Calculated properties

| compound | method | remark | result |
|---|---|---|---|
| gas-phase reaction ScCl3(PH3) → ScCl3 + PH3 | PBE0-D3(BJ) | not checked against measurements | enthalpy of bond dissociation at 298 K 92.1 kJ/mol; ΔS_rxn at 298 K and 1 bar 134 J/(mol K) |
| gas-phase reaction WF6(SMe2) → WF6 + Me2S | ωB97M(2)//PBE0-D3(BJ) | this method missed its lab check | enthalpy of bond dissociation at 298 K 15.5 kJ/mol |